Calculated properties

Bi monomer at an A step (square microfacet) on Ir(111); r²SCAN+rVV10 (remark: this method missed its lab check on barriers); hopping barrier on the upper terrace 0.290 eV; hopping barrier along the step's foot 0.603 eV; barrier for descending the step by a hop, from its upper edge 0.192 eV; Ehrlich-Schwoebel barrier by a hop (descent saddle less terrace saddle) -0.073 eV
decomposition of CH3CH2I* to CH2CH2I* + H* on the (0001) surface of ruthenium precovered with ethylbenzene at 1.3 molecules per square nanometer, 1.59 nm² cell, PhEt: ethylbenzene; rev-vdW-DF2 (remark: this method missed its lab check on clean surfaces' barriers; a reactant or product has no intact minimum; the clean surface's cell may differ in width; the clean surface's value is doubtful; further bonds break past the saddle); energy of the transition state less that on the clean surface, both relative to the gas 0.23 eV
a-SiO2 (4.1 OH/nm²), band of the C-C stretch of CH bonded to two C and Ru (the higher in wavenumber of 2 such; 2 modes per cell) at the reacting site before the step O-H* + O-Ru(C5H5)* → (O)2Ru* + CpH (earlier: RuCp2 binds at O-H and loses Cp as CpH), 1.5 nm² cell; DFT-PBEsol (remark: not checked against measurements; one small patch, and a learned potential made the glass); infrared intensity (per cell, field normal to the surface) 0.6 km/mol
clean α-Al2O3(0001) surface, Cl atom (bonded to P; one of 3 alike) of intact adsorbed PCl3, coverage 0.73 per nm²; r²SCAN on r²SCAN+rVV10 geometries (remark: at best metastable, as a reacted form is lower); Bader charge of Cl (ground state) -0.53 e